a-SiO$_2$ (4.1 OH/nm²), C atom (bonded to H, O and 2 C) of intact adsorbed AlMe2(OiPr), adsorbed at a surface density of 0.69 × 10¹⁴ per cm² by PBEsol ΔSCF on r2SCAN+rVV10 geometries (remark: not checked against measurements; one small patch, and a learned potential made the glass; the surface is metastable, as it has a lower form; at best metastable, as a reacted form is lower) -> E$_B$(C 1s) − E$_B$(C 1s of C bonded to H, O and 2 C in gaseous AlMe2(OiPr)) 0.76 eV